The point defect Zr_Nb in WC-type NbN (substitution level 1/18) was studied in PBEsol, where its substitution energy equals -0.28 eV.
RhCo3Ni (#44) was studied in r²SCAN+rVV10, where its calculated band gap equals 0.00 eV.
Within PBEsol, a (1 1 0)-oriented surface of PbLi2Sn (#225) (film 5.0 angstroms in thickness) is found to have a work function of 3.33 eV.
Within PBEsol, a (1 0 0)-oriented surface of ordered Ni2Ge0.5Si0.5 (#31) (film 3.7 angstroms in thickness) is found to have a work function of 4.81 eV.